[r²SCAN] Zr5AgSn3 (space group No. 193), (0001) face, top layer half a layer of Zr2Ag, then Zr3Sn3: surface energy = 1.54 J/m2
[r²SCAN] Zr6PtSb2 (space group No. 189), (10-10) face, top layer Zr, then Sb: surface energy = 1.65 J/m2
[r2SCAN+rVV10] C20H28N4NiO14 (space group No. 2), (001) face, top layer H, then H (out of CHO), HN (out of H2N), H (out of H2N), C, CO (out of CHO), H, H and C: surface energy = 0.32 J/m2
[r²SCAN] stannite CuZn2GaS4, (101) face, top layer half a layer of Cu, then S: surface energy = 0.65 J/m2
[r²SCAN] MgZnPtO4 (space group No. 74), (110) face, top layer half a layer of Zn, then 2 O: surface energy = 1.68 J/m2
[r²SCAN] YGa2 (space group No. 191), (10-10) face, top layer Ga, then Y: surface energy = 1.62 J/m2
[r²SCAN] Be2PN3 (space group Cmc21), (010) surface, ending in Be2PN3 over Be2PN3: surface energy = 1.95 J/m2
[r2SCAN+rVV10] beta-ReCl4 (space group P2/c), (001) surface, ending in Cl over Cl and Cl: surface energy = 0.14 J/m2
[r²SCAN] Bi5Fe2O12 (space group No. 12), (100) face, top layer Bi, then Bi and 2 O: surface energy = 0.40 J/m2
[r²SCAN] delafossite LaCuO2 (space group No. 166), (02-21) face, top layer half a layer of La, then O: surface energy = 0.89 J/m2
[r²SCAN] brezinaite (Cr3S4), (20-1) face, top layer S, then Cr: surface energy = 0.51 J/m2
[r²SCAN] Y2Fe2Si2C (space group No. 12), (001) face, top layer YSi, then Fe: surface energy = 1.30 J/m2
[r2SCAN+rVV10] AgInTeSe (space group No. 9), (010) face, top layer Ag, then InTeSe: surface energy = 0.41 J/m2
[r²SCAN] Ca3Ga4 (space group No. 71), (001) face, top layer Ca, then Ga: surface energy = 0.53 J/m2
[r²SCAN] Ca2InGaN2 (space group P4mm), (100) surface, ending in half a plane of CaGaN over CaInN: surface energy = 0.90 J/m2
[r2SCAN+rVV10] La6P5 (space group No. 12), (010) face, top layer half a layer of La2P, then La2P2: surface energy = 1.07 J/m2
[r²SCAN] V7Al45 (space group No. 12), (001) face, top layer half a layer of Al, then Al and Al: surface energy = 1.52 J/m2
[r²SCAN] Rh3In2S2 shandite, (0001) face, top layer half a layer of In, then S: surface energy = 0.74 J/m2
[r²SCAN] MgGeP2 (space group I-42d), (101) surface, ending in half a plane of P over Mg: surface energy = 0.97 J/m2
[r²SCAN] Hf2ON2 (space group No. 139), (112) face, top layer Hf, then ON2: surface energy = 1.85 J/m2
[r²SCAN] GdBiO4 (space group No. 14), (001) face, top layer O, then GdO: surface energy = 1.19 J/m2
[r²SCAN] VMo2O6 (space group No. 136), (100) face, top layer 3 O, then VMo2: surface energy = 1.13 J/m2
[r2SCAN+U+rVV10] CdI2-type CoBr2, (10-11) face, top layer Br, then Co: surface energy = 0.35 J/m2
[r²SCAN] α-Gd2Si2O7, (01-1) face, top layer O, then O and GdO: surface energy = 1.17 J/m2